DFT results

Calculations on Nb at the Ti position in LiTiF5 (space group C2/c) with r²SCAN with HSE06 band edges (remark: further charges may be stable) yield a transition level above valence band (+1/0) of 5.46 eV and a transition level below conduction band (+1/0) of 0.92 eV.

Calculations on interstitial H in SrCuScSe3 (space group P21/m) with HSE06 yield a transition level above valence band (+1/-1) of 0.93 eV and a transition level below conduction band (+1/-1) of 0.37 eV.

Calculations on a disordered solid solution of Cu0.75Zn0.25WO4 (space group P2/c) with r²SCAN (remark: The cell didn't keep the structure that is given, since the atoms of one kind of site moved 0.11 Å together and it was strained by 6%, so its values are those of a distorted form) yield a net spin moment of 0.00 μB/atom and a volume above Vegard's law of 0.6 %.

With r²SCAN, we obtain for the 193Ir Mössbauer spectrum of CaGeIrO5 (space group C2/c) a quadrupole splitting (Ir) of 5.10 mm/s, a field gradient Vzz (Ir) of 33.0 ×10²¹ V/m² and a field gradient's asymmetry (Ir) of 0.14.

Calculations on Ag2MnAlTe4 (space group I-4) with r²SCAN+SOC yield a magnetic anisotropy constant of -0.89 MJ/m³ and a magnetic anisotropy energy of -1.3 meV per magnetic atom.

With r²SCAN+rVV10 shifted to the HSE06 gap, we obtain for Np2H2I3Cl (space group P3m1) a calculated onset above band gap of 0.06 eV.

Calculations on Mo(110) on a Na2O(111) (antifluorite structure) substrate with r²SCAN+rVV10 yield a spacing of 3.01 Å.

With r²SCAN+U shifted to the HSE06 gap, we obtain for CoP2O7 (space group P21) a refractive index at 589 nm (at 32° from c) of 2.32, a refractive index at 589 nm (along b) of 2.49 and a refractive index at 589 nm (at 15° from a) of 2.68.

In experiments on EuAl2Si2 (P-3m1), the Curie-Weiss temperature is 30 K. Calculations on EuAl2Si2 (space group P-3m1) with r²SCAN+U yield a Curie Weiss temperature of 14 K.

Calculations on the 193Ir Mössbauer spectrum of Ca4IrAu (space group C2/c) with r²SCAN yield a quadrupole splitting (Ir) of -4.75 mm/s, a field gradient Vzz (Ir) of -30.7 ×10²¹ V/m² and a field gradient's asymmetry (Ir) of 0.15.

In the lab, MgCu2 (Fd-3m) shows a bulk modulus of 87.99 GPa (298 K, adiabatic). With MS2, we obtain for MgCu2 Laves phase a bulk modulus of 103 GPa.

Calculations on a film of orthorhombic Mo2C(010) on perovskite YScO3(110) with r²SCAN+rVV10 with HSE06 band edges (remark: this method failed a lab check: a barrier's change between two metals on one substrate) yield an electron barrier of 2.32 eV and a hole barrier of 3.97 eV.

With r²SCAN, we obtain for anti-bixbyite magnesium phosphide (absolute temperature 600 K) a frequency below which heat is carried in 100 nm grains (50%) of 72 cm-1 and a frequency below which heat is carried in 100 nm grains (90%) of 162 cm-1.

Calculations on MgPtIrO6 (space group P-31c) with r²SCAN+SOC yield an orbital moments (spins along [120], Ir) of 0.061 μB, an orbital moments (spins along [120], O) of 0.018 μB, an orbital moments (spins along [1 0 0.82], Pt) of 0.009 μB, an orbital moments (spins along [1 0 0.82], Ir) of 0.033 μB and an orbital moments (spins along [1 0 0.82], O) of 0.017 μB.

With r²SCAN+rVV10, we obtain for the 197Au Mössbauer spectrum of AuSnGeTe3 (space group P21/m) a quadrupole splitting (Au) of -2.93 mm/s, a field gradient Vzz (Au) of -24.6 ×10²¹ V/m² and a field gradient's asymmetry (Au) of 0.88.

With r²SCAN+rVV10, we obtain for K2MgHgI6 (space group P1) a field gradient Vzz (Hg) of -29.4 ×10²¹ V/m² and a field gradient's asymmetry (Hg) of 0.53.

Calculations on VPd9Sb2 (space group P4/mmm) with r²SCAN+SOC yield an orbital moments (spins along c, V) of -0.004 μB and an orbital moments (spins along a, V) of 0.009 μB.

With HSE06, we obtain for F at the Te position in marcasite-type ruthenium ditelluride (space group Pnnm) a transition level above valence band (0/-1) of 0.33 eV and a transition level below conduction band (0/-1) of 0.75 eV.

Calculations on InP with a Ca0.7Si0.3O1.3 overlayer with r²SCAN (remark: a learned potential made the glass; this method failed its lab check) yield an insulator density of 2.873 g/cm³ and an insulator's optical permittivity of 2.850.

Calculations on Rb2HgMnBr6 (space group C2/m) with r²SCAN+U+rVV10 yield a quadrupole coupling size (Hg) of 124 MHz, a highest NQR line (Hg) of 62.5 MHz and a field gradient's asymmetry (Mn) of 0.35.

With rev-vdW-DF2, we obtain for body-centered cubic sodium an elastic constant C33 of 8.7 GPa.

Calculations on La3Si3Cl2 (space group C2/m) with r²SCAN+SOC (remark: The undoped crystal's own electrons and holes change the coefficient by 10 μV/K or more up to 10²¹ per cm³ at 300 K, up to 10²¹ at 600 K and up to 10²¹ at 900 K, and the second set's often at heavier doping and lower temperature too. Those values, of which some even have their sign reversed, hang on the overlap, and on giving electrons and holes the same relaxation time. r2SCAN can close a real gap. HSE06 gives these bands no gap) yield a undoped Seebeck coefficient with scattering by density of states (300 K) of -22 μV/K.

Calculations on NiPt3Ag2 (space group P-3m1) with r²SCAN+SOC yield a magnetic anisotropy constant of 1.50 MJ/m³ and a magnetic anisotropy energy of 0.86 meV per magnetic atom.

With HSE06, we obtain for K2NpI6 (space group R-3) a calculated layer band gap of 2.40 eV.